Calculated properties

Calculations on an O atom (bonded to 2 Ga and 2 Zn; to 2 Ga and 1 Zn without the defect; 2.56 Å from the defect) at an O vacancy holding one H (charge +1; as H on metal; the missing O was bonded to 1 In and 2 Ga; nearest metals Ga at 1.8 Å, Ga at 2.0 Å, In at 2.5 Å, In at 3.2 Å and Zn at 3.2 Å) in amorphous InGaZnO4 (cooled at 270 K/ps) with HSE06 on r2SCAN geometries (remark: such values missed their lab check; a learned potential made the glass; includes a lasting rearrangement of the glass) yield a ¹⁷O NMR quadrupolar coupling parameter C_Q of 4.13 MHz.